Computed values

Within LAK, CeSnO$_4$ in P4/mmm (1/1 superlattice) (remark: doubtful) is found to have a reciprocal of the direction-averaged inverse hole effective mass of 1.446 m₀.
Within BEEF-vdW, MgCd$_3$SeTe$_2$S in Pm is found to have a reciprocal of the direction-averaged inverse hole effective mass of 0.246 m₀, a maximum zone-centre phonon frequency ω$_{max}$ of the modelled cell of 315.0 cm⁻¹ and an enthalpy of mixing ΔH$_{mix}$ from the Amm2 end members MgCd$_3$SeTe$_3$ and MgCd$_3$SeS$_3$ of 27.59 meV/atom.
Li$_4$ZnN$_2$ in R$\bar{3}$m was studied in DFT (LDA), where its reciprocal of the direction-averaged inverse hole effective mass equals 1.151 m₀.
Within MGGAC, cadmium aluminum oxide (CdAl$_2$O$_4$) in Pnma (remark: doubtful) is found to have a reciprocal of the direction-averaged inverse hole effective mass of 3.021 m₀.
MgCd$_3$S$_3$Se in Cm was studied in r2SCAN+D3(BJ), where its reciprocal of the direction-averaged inverse hole effective mass equals 0.472 m₀.
HgBiSbF8 in Cm was studied in DFT-r2SCAN, where its reciprocal of the direction-averaged inverse hole effective mass equals 2.139 m₀ and its maximum zone-centre phonon frequency ω$_{max}$ of the modelled cell equals 548.5 cm⁻¹.
Within DFT (LDA), Rb$_2$TlAsO$_4$ in Imm2 (remark: doubtful) is found to have a reciprocal of the direction-averaged inverse hole effective mass of 0.954 m₀.
Within DFT (LDA), LiLuC2O6 in R-3 is found to have a reciprocal of the direction-averaged inverse hole effective mass of 2.113 m₀.
Within vdW-DF-cx, LaH2I in R-3m is found to have a reciprocal of the direction-averaged inverse hole effective mass of 0.950 m₀, a polycrystalline shear modulus in the Voigt-Reuss-Hill approximation of 21.39 GPa, an E$_{Hill}$ of 52.43 GPa, an elastic modulus C$_{11}$ of 99.53 GPa and an elastic modulus C$_{12}$ of 24.29 GPa.
CuAuV$_2$O$_6$ in R3 was studied in DFT-r2SCAN (remark: doubtful: it relaxed to a cell whose proportions differ from the given one's by over 8%), where its reciprocal of the direction-averaged inverse hole effective mass equals 2.357 m₀, its maximum zone-centre phonon frequency ω$_{max}$ of the modelled cell equals 745.2 cm⁻¹ and its enthalpy of mixing ΔH$_{mix}$ from the R$\bar{3}$ end members CuVO$_3$ and AuVO$_3$ equals 42.61 meV/atom.
Within DFT-r2SCAN, HgPb$_3$S$_2$Te$_2$ in Cm (remark: doubtful: the gap is so narrow that the bands may be inverted) is found to have a reciprocal of the direction-averaged inverse hole effective mass of 0.710 m₀.
Within DFT-PBEsol, Ca$_2$OS in R$\bar{3}$m is found to have a reciprocal of the direction-averaged inverse hole effective mass of 0.580 m₀, a polycrystalline shear modulus in the Voigt-Reuss-Hill approximation of 49.26 GPa, an E$_{Hill}$ of 122.6 GPa, an elastic modulus C$_{11}$ of 135.9 GPa and an elastic modulus C$_{12}$ of 55.36 GPa.
Within TASK, Hg2Zn4TeSSe4 in C2 is found to have a reciprocal of the direction-averaged inverse hole effective mass of 0.306 m₀.
Within DFT-r2SCAN, K2Cd2SSe2 in C2/m (remark: doubtful) is found to have a reciprocal of the direction-averaged inverse hole effective mass of 0.743 m₀.
Within SOGGA, InAl$_3$P$_3$Sb in R3m (remark: doubtful: the gap is so narrow that the bands may be inverted) is found to have a reciprocal of the direction-averaged inverse hole effective mass of 0.259 m₀.
Within DFT-PBEsol, LaHgO$_6$I in P312 is found to have a reciprocal of the direction-averaged inverse hole effective mass of 3.497 m₀, a polycrystalline shear modulus in the Voigt-Reuss-Hill approximation of 33.97 GPa, an E$_{Hill}$ of 92.84 GPa, an elastic modulus C$_{11}$ of 188.7 GPa and an elastic modulus C$_{12}$ of 132.6 GPa.
Within DFT-r2SCAN, Ba2ReH7 in Cm is found to have a reciprocal of the direction-averaged inverse hole effective mass of 3.125 m₀.
Pb$_2$AuI$_7$ in P$\bar{1}$ was studied in DFT-r2SCAN (remark: doubtful), where its reciprocal of the direction-averaged inverse hole effective mass equals 1.715 m₀.
Within DFT (LDA), lithium azide (LiN$_3$) in I4/mcm is found to have a reciprocal of the direction-averaged inverse hole effective mass of 1.326 m₀.
Within SCAN+rVV10, LiAlTe2 in P-3m1 is found to have a reciprocal of the direction-averaged inverse hole effective mass of 0.344 m₀.
Within LAK, MgBeZn$_4$Se$_6$ in P3m1 is found to have a reciprocal of the direction-averaged inverse hole effective mass of 0.451 m₀.
HfSn$_2$S$_6$ in R$\bar{3}$ was studied in r2SCAN+rVV10, where its reciprocal of the direction-averaged inverse hole effective mass equals 0.705 m₀.
Mg₄SSeTe₂ in R3m was studied in rMS-RPBEl, where its reciprocal of the direction-averaged inverse hole effective mass equals 0.549 m₀.
InWN$_3$ in P2$_1$/m was studied in DFT-PBEsol, where its reciprocal of the direction-averaged inverse hole effective mass equals 1.856 m₀, its polycrystalline shear modulus in the Voigt-Reuss-Hill approximation equals 38.34 GPa, its E$_{Hill}$ equals 101.1 GPa, its maximum zone-centre phonon frequency ω$_{max}$ of the modelled cell equals 924.9 cm⁻¹, its Poisson's ratio from the Hill-averaged bulk and shear moduli equals 0.319 and its polycrystalline P-wave velocity equals 4.405 km/s.